hydrogen in-diffusion at Pd(111), most weakly bound H of a 15.1 atoms/nm² adlayer (9 per cell), others left on the surface, from its most stable site ≤2.15 Å deep to the most stable one 2.15–4.3 Å deep, no tunneling; rev-vdW-DF2 + harmonic transition-state theory (remark: not checked against measurements); decimal logarithm of the rate constant k in reciprocal seconds at 200 °C: 9.7; decimal logarithm of the rate constant k in reciprocal seconds at 300 °C: 10.1; decimal logarithm of the rate constant k in reciprocal seconds at 400 °C: 10.5
H-free amorphous silicon oxycarbide with 9 at.% C (Si42C10O64 model), reaction Si-C + HBr → Si-Br + H-C of one molecule with one Si-C bond, 2-bond average, typical sites; r2SCAN on r2SCAN+rVV10 geometries (remark: barely checked against measurements; the glass is a bond-switching model; probably about 0.2 eV too low, to judge by coupled cluster on molecules; the molecule may have easier ways to react; the search may have missed a lower form; at some sites a higher saddle may lie on the way); barrier height ΔE‡ relative to the infinitely separated molecule and glass: 3.08 eV; barrier height from the molecule's lowest-energy configuration adjacent to the bond: 3.22 eV
α-cristobalite SiO2(101) at a hydroxyl coverage of 4.9 nm⁻² (one OH per silanol Si), reaction Mg-O-H* + TiCl4 → Mg-O-TiCl3* + HCl (next cycle's ligand exchange; following O-H* + MgCp2 → O-Mg(C5H5)* + CpH and then O-Mg(C5H5)* + H2O → O-Mg(OH)* + CpH; the grafted Mg is bonded to two O and one OH of the surface), 1.63 nm² surface cell; r2SCAN+rVV10 (remark: the reference surface relaxed to a lower form; the starting fragment isn't quite the equation's); product bond length r(Ti–O) for the newly formed bond: 1.68 Å
HiPr-amd adsorbed on Ni/Si-terminated NiSi(010) (axes b < a < c), HiPr-amd: N,N'-diisopropylacetamidine; RPBE//rev-vdW-DF2 (remark: the same calculation in rev-vdW-DF2 missed its lab check; may include a sideways shift of the top layer, which this method favours); E_ads (negative if bound): -0.34 eV; E_form (ref. CH4(g), NH3(g), H2(g)): 7.91 eV
monoclinic hafnia, pair made of a fluorine substitutional on oxygen and an yttrium substitutional on hafnium, q = -1, S = 1/2, 3-fold coordinated O site with a mean Hf–O distance of 2.08 Å, approximate C1 symmetry; PBEsol on HSE06 geometries; total fluorine spin population: 0.01 electrons; total hafnium spin population: 0.63 electrons; total oxygen spin population: 0.36 electrons; total yttrium spin population: 0.00 electrons
cadmium telluride, tantalum substitutional on cadmium; DD-RSH-CAM; nearest-neighbour Ta–Te distance, charge state 0: 2.75 Å; magnitude of the Ta displacement from its lattice site for defect charge 0: 0.12 Å
pyridine adsorbed on AlN(10-10), with one F on each top Al and one H on each top N, coverage 1.08 per nm², intact; r2SCAN+rVV10; Bader charge on the adsorbate (net, positive for electron loss): 0.07 e; adsorption-induced vacuum level shift: -1.23 eV
amorphous InGaZnO_x (In/Ga/Zn molar ratio 2/3/1), O atom (bonded to 2 Ga and 1 Zn; 2.57 Å from the defect) at an O vacancy with one H 3.9 Å away (charge -1; as H on metal; the missing O was bonded to 1 In, 2 Ga and 1 Zn; the metals nearest to the vacant site are Zn at 1.5 Å, Ga at 1.8 Å, Ga at 2.1 Å, Zn at 2.6 Å and In at 3.6 Å); HSE06 on r2SCAN geometries (remark: such values missed their lab check; a learned potential made the glass; metals trap two of the electrons, and in HSE06 such forms are almost never as stable as charge +1; the sign means little, as η is near 1); electric quadrupole coupling constant C_Q of the O-17 nucleus: -3.32 MHz
Ti(HI)(NH)I3(ads) → Ti(NH)I3(ads) + HI(ads) on mixed-terminated (N/Ti) TiN(100); harmonic transition-state theory on optB88-vdW//rev-vdW-DF2 (remark: the same calculation in rev-vdW-DF2 missed its lab check on barriers; a lower minimum than the products' lies just after the saddle); log10 of the reverse rate constant in s⁻¹ at 300 °C, per site at unit coverages: 11.3
reduced-density amorphous InGaZnO4 (ρ = 5.53 g cm⁻³), Zn atom (neighbours O at 1.91, 1.96 and 2.17 Å; H at 1.59 Å; nearest metal In at 2.96 Å; 1.59 Å from the defect) at two interstitial H from a split H2 (charge 0; as one H on metal and a hydroxyl; the metals nearest to either H are Zn at 1.6 Å, Ga at 2.4 Å, Zn at 2.5 Å, Ga at 2.6 Å and Zn at 2.7 Å); r2SCAN meta-GGA (remark: such values missed their lab check; a learned potential made the glass); nuclear quadrupole coupling constant C_Q of ⁶⁷Zn: 37.0 MHz; quadrupolar asymmetry parameter η_Q: 0.42
2H-MoS2 (space group P63/mmc), C on S's site next to Ti on Mo's site, 2H polytype, at the measured lattice, charge 0, atom: S with 1 C at 2.01 Å, 2 Mo at 2.42 Å and 1 Ti at 2.43 Å, 2.0 Å from the defect; r2SCAN ΔSCF (remark: such values missed their lab check, which had only other elements; less sure, as charge may have moved towards the hole); S 2p BE shift vs. pristine crystal: 0.55 eV; final-state relaxation contribution to the S 2p BE shift from the perfect-lattice value: -0.02 eV
a-In-Zn-O (cation ratio In:Zn = 5:1), In atom (bonded to 5 O; 3.44 Å from the defect) at an O vacancy (charge +2; the missing O was bonded to 3 In; nearest metals In at 2.5 Å, In at 2.6 Å, In at 2.6 Å, In at 3.4 Å and In at 3.4 Å); LAK on r2SCAN geometries (remark: such values missed their lab check, which had only other elements; a learned potential made the glass); ¹¹⁵In nuclear quadrupole coupling constant (C_Q): -287 MHz
rhodium metal (space group Fm-3m), randomly distributed As_Rh substitutional defects, defect-to-lattice-site ratio 2.9:100; r2SCAN on PBEsol geometries; density of states at the Fermi level: 1.2 states/(eV atom)
the transition state of the gas-phase protolysis SiF(OCH3)3 + CH3OH → Si(OCH3)4 + HF, singlet path; ωB97X-D3(BJ); incipient H–F bond distance: 1.28 Å; forming-bond H-F Mayer BO: 0.34
rhombohedral BTO (space group R3m), tantalum substitutional on titanium; r2SCAN with HSE06 band edges + a polaron self-interaction correction (remark: this method missed its lab check on levels); no-phonon line energy for hole trapping by the defect in charge state 0: 3.53 eV; structural relaxation energy after a defect of charge 0 captures a hole: 0.59 eV; average vibrational quantum for hole capture by a center of charge 0: 76 meV; lower bound on the HR factor for hole capture at charge 0: 7.8; classical hole capture barrier from the configuration coordinate diagram (initial charge 0): 3.64 eV; FWHM at room temperature of the luminescence from hole capture by a centre of charge 0: 0.53 eV
amorphous In-Ga-Zn oxide (In:Ga:Zn = 5:1:6), Zn atom (bonded to 4 O; 3.90 Å from the defect) at an O vacancy with one H 3.3 Å away (charge -1; as H on metal; the missing O was bonded to 2 In and 2 Zn; the metals nearest to the vacant site are In at 1.6 Å, Zn at 1.8 Å, Zn at 2.0 Å, Zn at 2.3 Å and Zn at 3.6 Å); HSE06 on r2SCAN geometries (remark: such values missed their lab check; a learned potential made the glass; it may ionize in a larger cell; metals trap two of the electrons, and in HSE06 such forms are almost never as stable as charge +1); nuclear quadrupole coupling constant C_Q of ⁶⁷Zn: -17.8 MHz
bare α-Al2O3(1-102) slab, ordered monolayer of the thiol C6H6S (R-SH → RS* + H*, R = phenyl, H* on a surface anion); BEEF-vdW on rev-vdW-DF2 geometries (remark: this kind of calculation missed its lab check); packing density with the lower energy per molecule (2.74 vs. 4.11): 2.74 molecules/nm²
O_i near the a-Al2O3/a-SiO2 interface, 0.1 Å from interface 2 in a-SiO2, coordinated by 1 Al and 1 O in the +1 charge state and by 3 Al in the -2 charge state; r2SCAN meta-GGA (remark: one site in one model; a metastable level in HSE06; the same calculation in HSE06 missed its lab check); Fermi level above the amorphous Al2O3 VBM at which charge states 0 and -1 have equal formation energy: 0.75 eV; Fermi level above the amorphous Al2O3 VBM at which charge states -1 and -2 have equal formation energy: 0.60 eV
a-In-Ga-O (cation ratio In:Ga = 1:1), O atom (bonded to 2 In and 2 Ga; 3.39 Å from the defect) at an O vacancy (charge +2; the missing O was bonded to 3 In and 1 Ga; nearest metals In at 2.4 Å, In at 2.5 Å, Ga at 2.7 Å, In at 2.7 Å and Ga at 3.2 Å); r2SCAN meta-GGA (remark: such values missed their lab check; a learned potential made the glass; the structure isn't a minimum in HSE06; the sign means little, as η is near 1); electric quadrupole coupling constant C_Q of the O-17 nucleus: 3.07 MHz; quadrupolar asymmetry parameter η_Q: 0.93
Ru(dmpd)2 adsorbed on Ru(10-15) precovered with 5.9 CO per nm², 1.69 nm² cell, dmpd: 2,4-dimethylpentadienyl; rev-vdW-DF2; shortest adsorbate-surface Ru-Ru bond length: 2.71 Å; shortest adsorbate-to-substrate C–Ru bond distance: 2.15 Å; shortest adsorbate-to-substrate H–Ru bond distance: 1.91 Å; max. Ru-C bond length (adsorbate): 2.28 Å; d_max(C-C) within the adsorbate: 1.52 Å; intra-adsorbate C–H bond length: 1.21 Å
clean C54-TiSi2(001), C atom (in C3CoO3; bonded to O and Co, and to Ti of the surface; one of 2 alike) of reacted Co(CO)3(NO) (split into C3CoO3 (on Si and Ti), N (on Si and Ti) and O (on Si and Ti)), at a coverage of 0.64/nm²; RPBE ΔSCF on r2SCAN+rVV10 geometries (remark: its lab check passed, but had no case like this; the thin slab distorts; the surface is metastable, as it has a lower form; other products may be lower); BE(C 1s) relative to the Fermi edge with single-line experimental calibration: 286.01 eV
6-atom Re cluster on bare distorted cubic TaN(100), energetically preferred flat adsorption geometry; DFT (PBEsol) (remark: a soft, vacancy-free slab, unlike the real crystal; the flat form isn't level); minimum intra-cluster Re-Re bond length: 2.37 Å; minimum distance to surface N atoms: 1.97 Å; net atomic charge summed over the cluster, Bader method: -0.53 e; total Hirshfeld spin moment of the cluster: 0.0 μB; metal–support adhesion energy of the whole cluster, with the free cluster held in its adsorbed shape (positive if bound): 17.33 eV
Mn substituting for Ru at the Σ5 (210)[001] symmetric tilt grain boundary in CsCl-type RuAl, one solute atom per 1.19 nm²; DFT (PBEsol) (remark: not checked against measurements); free-surface minus interface segregation energy per solute atom (Rice-Wang, negative = embrittling), with the most stable site on either fracture surface: -0.19 eV
gallium(III) phosphide, niobium substitutional on gallium, energetically preferred configuration in each charge state; HSE06 hybrid DFT (remark: the spin is unsure; not checked against measurements); change in charged-state formation energy at E_F = VBM, q = -1, hydrostatic ΔV/V = -1.5%: 53 meV; change in charged-state formation energy at E_F = VBM, q = -1, hydrostatic ΔV/V = +1.5%: -52 meV; ΔE_f at -2% biaxial strain in the (001) plane, lowest-energy defect orientation, q = -1, E_F = E_VBM: -73 meV; ΔE_form (-1% strain, uniaxial stress ∥ [110], q = -1, E_F at VBM, most stable orientation): -57 meV; ΔE_form (+1% strain, uniaxial stress ∥ [110], q = -1, E_F at VBM, most stable orientation): -67 meV